crystal & system & method & remark & E$_{seg}$ vs. substitutional solute in bulk RuAl (E$_{seg}$ < 0: segregation favored) [eV] \\
\hline
Sn substituting for Ru at the Σ5 (310)[001] symmetric tilt grain boundary in RuAl with the CsCl structure & replacing Ru at the most compressed boundary site, coverage of one solute atom per 0.84 nm² & r2SCAN & not checked against measurements & 1.53 \\
Cu substituting for Ru at the metastable form of the coincidence interface of RuAl(110) with O-terminated α-quartz SiO2(0001) & substituting for Ru 0.5 Å from the interface plane, one solute atom per 1.26 nm², matched at 10:6 surface cells, rotated by 0°, SiO2 strained by 1.1% and -1% & r2SCAN & not checked against measurements; an idealized interface, with no sites tried inside the SiO2; the partner has distorted; the clean interface may be only metastable; the host has moments that may be an artifact; the interface was relaxed in a higher electronic state & -0.31 \\